First-principles data

Formula, Case, Theory, Remark, Result
Ti(C5Me5)(OMe)3 adsorbed on bare C54-TiSi2(001), "coverage 0.64 per nm², intact", r2SCAN+rVV10, "partly dissociated, with a bond stretched by over 18%; the thin slab distorts; the surface is metastable, as it has a lower form", "substrate deformation energy E_def,sub 0.43 eV; adsorbate preparation energy 3.19 eV; interaction energy between the deformed adsorbate and the deformed surface -6.95 eV; E_c^nl contribution to E_ads -1.10 eV"
"Si2H6 adsorbed on fluorinated monoclinic HfO2(001), with 7.6 bridging F per nm²", "coverage 0.95 per nm², intact", r2SCAN+rVV10, "one of several forms of this termination; the surface is metastable, as it has a lower form", "substrate deformation energy E_def,sub 0.05 eV; adsorbate preparation energy 0.07 eV; interaction energy between the deformed adsorbate and the deformed surface -0.72 eV; E_c^nl contribution to E_ads -0.28 eV"
"CO on a Si(100)-(2×1) slab whose dimers each hold one NH2 and one H, with all NH2 on the same side of the row", "coverage 0.85 per nm², intact", r2SCAN+rVV10, "at best metastable, as a reacted form is lower in r2SCAN+rVV10", "substrate deformation energy E_def,sub 0.01 eV; adsorbate preparation energy 0.00 eV; interaction energy between the deformed adsorbate and the deformed surface -0.16 eV; E_c^nl contribution to E_ads -0.07 eV; change in vibrational zero-point energy (ZPE) due to adsorption 0.02 eV; highest harmonic vibrational frequency of the adsorbate 2188 cm⁻¹"
"Zr(NEtMe)4 adsorbed on hydroxylated hexagonal La2O3(0001), with 10.0 OH per nm²", "coverage 0.83 per nm², intact", r2SCAN+rVV10, "one of several forms of this termination; the surface is metastable, as it has a lower form; a bond of the surface opens", "substrate deformation energy E_def,sub 1.35 eV; adsorbate preparation energy 2.19 eV; interaction energy between the deformed adsorbate and the deformed surface -5.41 eV; E_c^nl contribution to E_ads -1.09 eV"
H2O(ads) on bare β-phase Si3N4(0001), "coverage 0.67 per nm², intact", r2SCAN+rVV10, "the search probably missed a loosely bound state; the surface is metastable, as it has a lower form; at best metastable, as a reacted form is lower in r2SCAN+rVV10", "substrate deformation energy E_def,sub 0.34 eV; adsorbate preparation energy 0.00 eV; interaction energy between the deformed adsorbate and the deformed surface 0.81 eV; E_c^nl contribution to E_ads -0.23 eV; change in vibrational zero-point energy (ZPE) due to adsorption 0.15 eV; highest harmonic vibrational frequency of the adsorbate 3664 cm⁻¹"
"atomic H adsorbed on a free monolayer of MoS2, with one top S in 16 missing", coverage 0.72 per nm², r2SCAN+rVV10, -, "substrate deformation energy E_def,sub 0.08 eV; interaction energy between the deformed adsorbate and the deformed surface -2.78 eV; E_c^nl contribution to E_ads -0.04 eV; change in vibrational zero-point energy (ZPE) due to adsorption 0.15 eV; highest harmonic vibrational frequency of the adsorbate 1097 cm⁻¹"
C2H6 adsorbed on bare α-Al2O3(0001), "coverage 0.73 per nm², intact", r2SCAN+rVV10, -, "substrate deformation energy E_def,sub 0.11 eV; adsorbate preparation energy 0.05 eV; interaction energy between the deformed adsorbate and the deformed surface -0.68 eV; E_c^nl contribution to E_ads -0.18 eV"
"thiophene adsorbed on Si0.5Ge0.5(100)-(2×1), with one H on each dimer atom", "coverage 0.82 per nm², intact", r2SCAN+rVV10, one random arrangement of the alloy, "substrate deformation energy E_def,sub 0.01 eV; adsorbate preparation energy 0.00 eV; interaction energy between the deformed adsorbate and the deformed surface -0.32 eV; E_c^nl contribution to E_ads -0.23 eV"
"AlMe2Cl adsorbed on fluorinated rutile TiO2(110), with 5.2 terminal F and 5.2 bridging F per nm²", "coverage 0.87 per nm², intact", r2SCAN+rVV10, "the gap nearly closes, so it's sensitive to the cell and method; the surface is metastable, as it has a lower form; at best metastable, as a reacted form is lower in r2SCAN+rVV10", "substrate deformation energy E_def,sub 0.97 eV; adsorbate preparation energy 0.87 eV; interaction energy between the deformed adsorbate and the deformed surface -3.00 eV; E_c^nl contribution to E_ads -0.30 eV"
"HfI4(ads) on a-SiO2, Si-CH3 site density 4.1 /nm²", "coverage 0.69 per nm², intact", r2SCAN+rVV10, "one small patch, and a learned potential made the glass; at best metastable, as a reacted form is lower in r2SCAN+rVV10", "substrate deformation energy E_def,sub 0.41 eV; adsorbate preparation energy 1.14 eV; interaction energy between the deformed adsorbate and the deformed surface -2.37 eV; E_c^nl contribution to E_ads -0.62 eV; change in vibrational zero-point energy (ZPE) due to adsorption 0.01 eV; highest harmonic vibrational frequency of the adsorbate 192 cm⁻¹"
O3 on clean GaAs(110), "coverage 0.74 per nm², intact", r2SCAN+rVV10, "at best metastable, as a reacted form is lower in r2SCAN+rVV10; a bond of the surface opens", "substrate deformation energy E_def,sub 2.21 eV; adsorbate preparation energy 1.52 eV; interaction energy between the deformed adsorbate and the deformed surface -6.11 eV; E_c^nl contribution to E_ads -0.16 eV; change in vibrational zero-point energy (ZPE) due to adsorption 0.02 eV; highest harmonic vibrational frequency of the adsorbate 863 cm⁻¹"
"SiH4/Ge(110):H, with each top-layer Ge bonded to a single H", "coverage 0.74 per nm², intact", r2SCAN+rVV10, -, "substrate deformation energy E_def,sub 0.00 eV; adsorbate preparation energy 0.00 eV; interaction energy between the deformed adsorbate and the deformed surface -0.15 eV; E_c^nl contribution to E_ads -0.10 eV; change in vibrational zero-point energy (ZPE) due to adsorption 0.03 eV; highest harmonic vibrational frequency of the adsorbate 2237 cm⁻¹"
"GaEt3 adsorbed on bare TiN(111), ending in Ti", "coverage 1.08 per nm², intact", r2SCAN+rVV10, "the slab's magnetism is unchecked; the slab's magnetism is probably much exaggerated; at best metastable, as a reacted form is lower in r2SCAN+rVV10", "substrate deformation energy E_def,sub 0.07 eV; adsorbate preparation energy 0.72 eV; interaction energy between the deformed adsorbate and the deformed surface -3.44 eV; E_c^nl contribution to E_ads -0.72 eV"
NH2 on C-type (bixbyite) Y2O3(111) after fluorination to 3.1 bridging F per square nanometre, "coverage 0.52 per nm², intact", r2SCAN+rVV10, -, "substrate deformation energy E_def,sub 0.10 eV; adsorbate preparation energy 0.01 eV; interaction energy between the deformed adsorbate and the deformed surface -1.01 eV; E_c^nl contribution to E_ads -0.11 eV; change in vibrational zero-point energy (ZPE) due to adsorption 0.12 eV; highest harmonic vibrational frequency of the adsorbate 3533 cm⁻¹"
HBr on clean GaN(10-10), "coverage 1.01 per nm², intact", r2SCAN+rVV10, "at best metastable, as a reacted form is lower in r2SCAN+rVV10", "substrate deformation energy E_def,sub 0.04 eV; adsorbate preparation energy 0.00 eV; interaction energy between the deformed adsorbate and the deformed surface -0.68 eV; E_c^nl contribution to E_ads -0.18 eV; change in vibrational zero-point energy (ZPE) due to adsorption 0.05 eV; highest harmonic vibrational frequency of the adsorbate 2489 cm⁻¹"
NF3 on clean RuAl(110), "coverage 1.00 per nm², intact", r2SCAN+rVV10, "at best metastable, as a reacted form is lower in r2SCAN+rVV10", "substrate deformation energy E_def,sub 0.10 eV; adsorbate preparation energy 0.15 eV; interaction energy between the deformed adsorbate and the deformed surface -0.96 eV; E_c^nl contribution to E_ads -0.22 eV; change in vibrational zero-point energy (ZPE) due to adsorption -0.03 eV; highest harmonic vibrational frequency of the adsorbate 686 cm⁻¹"